Calculated properties

When Ni3InSn5 (space group P6/mmm, hexagonal) is calculated with r²SCAN, the formation energy per atom is -0.04 eV per atom. When Tl2PbThS4 (space group P2/m, monoclinic) is calculated with HSE, the calculated minimum direct band gap is 2.17 eV, the calculated E_gap with SO coupling is 1.45 eV and the calculated min. direct gap (incl. SOC) is 1.80 eV. We ran r²SCAN on Na2TlSbF6 (space group R3, rhombohedral) and found that its mean atomic volume is 16.4 A^3/atom. We ran HSE on LiBaPrO3 (space group P21/m) (remark: 4f levels left out) and found that its calculated minimum direct band gap is 4.16 eV. When ZnPuF6·3H2O (space group C2/c, monoclinic) is calculated with r²SCAN, the magnetic moment on the plutonium atom is 3.55 Bohr magnetons. We ran r²SCAN+rVV10 on Cs2BeGeSe4 (space group Fddd) and found that its Cs 5p electron count per atom (filled states) is 6.0, its VBM-referenced center of mass of the occupied Cs 5p partial DOS is -8.04 eV, its Ge 4s electron count per atom (filled states) is 1.2, its VBM-referenced center of mass of the occupied Ge 4s partial DOS is -9.15 eV, its Ge 4p electron count per atom (filled states) is 2.2 and its Se 4p electron count per atom (filled states) is 4.7. We ran r²SCAN on BaPd2In2 (space group C2/m, monoclinic) and found that its ρλ along the worst axis is 28.4 ×10⁻¹⁶ Ω m². When Sc4IrGa12 (space group Im-3m) is calculated with r²SCAN, the reflectance at a wavelength of 450 nm is 51 %, the reflectance at a wavelength of 550 nm is 56 %, the reflectance at a wavelength of 633 nm is 58 % and the reflectance at a wavelength of 650 nm is 59 %. We ran r²SCAN on Ba2HCl2F (space group P4/nmm) and found that its calculated band gap Eg is 4.13 eV. When K2ThCl8 (space group C2/m, monoclinic) is calculated with r²SCAN+rVV10, the electron mass in a direction 19° away from the perpendicular to the b–c plane is 13 mₑ. We ran r²SCAN on Cu2B2Se3S (space group C2) and found that its me* is 0.45 mₑ. We ran r²SCAN on K2RhO2F (space group P-3m1, trigonal) and found that its DOS effective mass md* of the conduction band is 21 mₑ, its Nc at room temperature is 2.5e+21 cm^-3, its gap to the next-higher conduction band is 0.59 eV, its effective mass of holes is 7.6 mₑ, its density of states effective mass of holes is 15 mₑ and its Nv at room temperature is 1.5e+21 cm^-3. When BaPb(BO3)2 (space group R-3) is calculated with r²SCAN, the ΔE(VB1–VB2) is 0.11 eV. When Ba3TlBr (space group P2_1/m, monoclinic) is calculated with r²SCAN+rVV10, the density of states at the Fermi level with spin-orbit coupling is 0.55 per eV per atom. When BaCa2Ag (space group Immm, orthorhombic) is calculated with r²SCAN, the minimum Ca–Ag interatomic distance is 3.13 Å and the minimum Ba–Ag interatomic distance is 3.64 Å. We ran r²SCAN on ZrCuSi (space group Pnma, orthorhombic) and found that its reflectance at a wavelength of 450 nm is 46 %, its reflectance at a wavelength of 550 nm is 49 %, its reflectance at a wavelength of 633 nm is 49 % and its reflectance at a wavelength of 650 nm is 49 %.